{"compound": "Ga3YO6", "space_group": "R3, No. 146", "method": "r²SCAN+D3(BJ)", "formation energy from the elements [eV per atom]": -2.51}
{"compound": "InAgRb2Cl6 double perovskite", "space_group": "Fm-3m, No. 225", "system": "under biaxial strain of -1.5% in the (001) plane", "method": "mBJ", "remark": "doubtful", "hole effective mass (harmonic mean over directions) [m_0]": 0.904}
{"compound": "spinel CdAl2O4", "space_group": "Fd-3m", "method": "PBE0@PBE", "computed lowest direct band-gap energy E_dir [eV]": 5.134}
{"compound": "Al6Ni2PtRh3", "space_group": "P4mm, No. 99", "system": "-2.25% equibiaxial strain in (001), other strain components zero", "method": "AM05", "near-Fermi-level density of states (DOS, window half-width ≈ 0.4 eV) [states/eV per atom]": 0.357, "E_strained − E_unstrained [meV/atom]": 17.80, "average of the two in-plane principal stresses (tension taken as positive) [GPa]": -10.35}
{"compound": "CdMn5Se", "space_group": "P4/mmm, No. 123", "method": "r2SCAN", "near-Fermi-level density of states (DOS, window half-width ≈ 0.4 eV) [states/eV per atom]": 0.670, "maximum atom-resolved spin moment [Bohr magnetons]": 3.846}
{"compound": "ordered Ge0.5Sn0.5O2", "space_group": "Cmmm, No. 65", "method": "rSCAN", "computed lowest direct band-gap energy E_dir [eV]": 1.216}
{"compound": "WMo", "space_group": "Ama2", "method": "PBEsol", "formation energy from the elements [eV per atom]": 0.09}
{"compound": "Pb2RuTiO6", "space_group": "I4/m", "method": "PBEsol", "V/N [Å³ per atom]": 12.1}
{"compound": "berndtite (SnS2)", "space_group": "P-3m1, No. 164", "system": "under biaxial strain of +1.6% in the (0001) plane", "method": "BLYP+D3(BJ)", "remark": "doubtful: it relaxed to a cell whose proportions differ from the given one's by over 8%", "V/N [Å³ per atom]": 22.7}
{"compound": "Sn", "space_group": "Pm-3m", "method": "SCAN", "near-Fermi-level density of states (DOS, window half-width ≈ 0.2 eV) [states/eV per atom]": 0.548, "mean carrier speed at the Fermi energy [10⁵ m/s]": 13.69}
{"compound": "Co3CdO4", "space_group": "P3m1, No. 156", "method": "PET-OMat-S (machine-learned potential)", "lowest Γ-point phonon frequency excluding acoustic modes (imaginary reported as negative) [1/cm]": 41.31}
{"compound": "CuAu2", "space_group": "P-3m1, No. 164", "system": "+1.5% equibiaxial strain in (0001), other strain components zero", "method": "PBE", "remark": "doubtful", "average of the two in-plane principal stresses (tension taken as positive) [GPa]": 4.063}